Calculated properties

## In-Ga-Zn oxide (amorphous, 2:3:1 metal atomic ratio), In atom (bonded to 6 O at 2.08 to 2.30 Å), defect-free, melt-quenched sample 3
r²SCAN with semicore states results
remark: such values missed their lab check, which had only other elements; a learned potential made the glass
QCC C_Q for In-115: -175 MHz

## transition state at which Si2H6 silylates Nb(N(CH3)2)5 in the gas phase, yielding Nb(N(CH3)2)4(SiH3) + SiH3N(CH3)2, singlet pathway
ωB97X-D3(BJ) results
breaking Nb–N bond length: 2.32 Å
Mayer bond order (MBO) of the Nb–N bond being broken: 0.35
scissile Si–Si bond length: 2.48 Å
breaking Si···Si Mayer bond order: 0.73
incipient Nb–Si bond distance: 3.03 Å
Mayer bond index for the forming Nb-Si bond: 0.34

## indium zinc oxide (amorphous, 1 In per 2 Zn), Zn atom (neighbours O at 1.93, 1.95 and 1.98 Å; H at 1.65 Å; nearest metal Zn at 2.77 Å; 1.65 Å from the defect) at interstitial H (charge -1; as H on metal; nearest metals Zn at 1.7 Å, In at 2.0 Å, Zn at 2.7 Å, In at 2.8 Å and Zn at 2.9 Å)
LAK on r²SCAN geometries results
remark: such values missed their lab check; a learned potential made the glass; usually not the lowest form at this charge; includes a lasting rearrangement of the glass
⁶⁷Zn quadrupole coupling constant (C_Q): 13.7 MHz
electric-field-gradient (EFG) asymmetry η: 0.12

## (100) surface of HfF4 with one extra HfF4 unit, ligand transfer F* + Sn(acac)2 → acac* + SnF(acac), which hands acac to the added Hf atom (originally bonded to 6 F), 1.52 nm² supercell
r²SCAN+rVV10 results
remark: not checked against measurements
energy of the deepest well located, relative to the separated reactants: -3.13 eV
reaction energy from the most strongly bound state found to the separated products: 2.05 eV

## the aqueous oxidation of the Ge-Ge bond of Ge(GeH3)2(OH)-GeH3 (a cluster model of germanium) by peracetic acid with HF, 3 further explicit waters, etchant at 1 mol/L, its parts already together, multistep oxidation
r²SCAN-D4/SMD//B3LYP-D4 results
remark: this method missed its lab check; ωB97M-V's barriers for Ge and SiGe are far above those from measured etch rates
activation free energy at 25 °C (largest rise from the reactants or any earlier minimum): 62.8 kJ/mol
log10 of the pseudo-first-order Eyring rate constant per bond in s⁻¹ at 25 °C and 1 mol/L preassociated etchant: 1.8

## bare Al(111), ordered monolayer of the thiol C11H24S (R-SH → RS* + ½ H2, R = undecyl), 3.63 molecules per nm², 1 per cell
rev-vdW-DF2 results
remark: not checked against measurements; a thicker slab binds a little more weakly
ΔE_rxn per molecule (vs uncoated surface + gas, negative if favourable): -2.12 eV
SAM formation energy per area vs the unfunctionalized surface and gas-phase precursor (favorable when negative): -7.7 eV/nm²

## CH3-precovered (7.1 nm⁻²), Al-terminated Al3Ti(110) with adsorbed TiI4, supercell area of 1.4 nm²
RPBE//rev-vdW-DF2 results
remark: the same calculation in rev-vdW-DF2 missed its lab check on clean surfaces; the layer has a lower arrangement that the search missed; the search may have missed a lower arrangement of the layer; the layer is metastable; it binds differently on the clean surface
ΔE_ads relative to the clean surface (positive = weaker adsorption): 1.27 eV

## Si(001)/SiO2/ZrO2 stack, O atom (bonded to 2 Si at 1.59 to 1.67 Å with an angle of 139°; 3.5 Å from the defect's centre; 0.8 Å into the amorphous SiO2 from the Si/SiO2 interface at the channel's lower face) at a Si dangling bond (backed by three Si) (charge -1; 0.4 Å into the Si from the Si/SiO2 interface at the channel's lower face) in a stack
r²SCAN ΔSCF on HSE06 geometries results
remark: atoms' shifts narrowly missed their lab check; one small model of the interface
O 1s core-level shift relative to the same atom in the defect-free structure: -0.46 eV

## GaSb:S (F-43m, N_S = 5.5×10²⁰ cm⁻³, 3.12% of Sb sites), periodically arranged neutral impurities, cell dimensions from r2SCAN+rVV10 for the undoped crystal, no spin-orbit interaction
DFT-r2SCAN results
remark: not checked against measurements
ε_F − ε_c for rigid undoped-host bands at matched electron concentration: 0.544 eV
DOS(E_F) of the pristine host under equivalent rigid-band electron doping: 3e+21 per eV per cm³

## CH3CHCH2* → CH3CHCH* + H* step on the (101) face of Al/Cu-terminated θ-CuAl2
rev-vdW-DF2 results
remark: this method missed its lab check
activation energy from the adsorbed reactant: 0.99 eV
TS energy vs. gas-phase reactant: 0.58 eV

## SiO2 on Si(001), Si atom (bonded to 1 Br at 2.22 Å and 3 Si at 2.32 to 2.40 Å; bonded to the added Br; 0.9 Å into the Si from the interface) at a Si dangling bond (backed by three Si, a model of the Pb1 centre) with added Br (charge 0; at the interface) in a stack
PBEsol ΔSCF on HSE06 geometries results
remark: atoms' shifts narrowly missed their lab check; one small model of the interface; the frozen core made Si's shifts 12% too large in test molecules
Si 2p CLS vs. the average BE inside defect-free Si: 0.71 eV
initial-state (IS) core-level shift ΔE_IS of Si 2p, with the mean binding energy inside the defect-free silicon taken as zero: 0.45 eV
Si 2p final-state shift, referenced to the mean peak position in the interior of the pristine Si: 0.26 eV

## O-covered Nb(110) at a coverage of 1.1 O atoms/nm², starting from the clean surface, 0.92 nm² supercell
r²SCAN+rVV10 results
avg. Bader partial charge prior to modification, surface Nb binding 1 added O: -0.10 e
post-modification mean Bader charge of surface Nb bound to 1 added O: 0.37 e
mean Nb–Nb back-bond length before modification, for back bonds that stay intact, surface Nb bonded to 1 of the added O: 2.827 Å
⟨d(Nb–Nb)⟩ of the intact back bonds after modification for surface Nb bonded to 1 of the added O atoms: 2.884 Å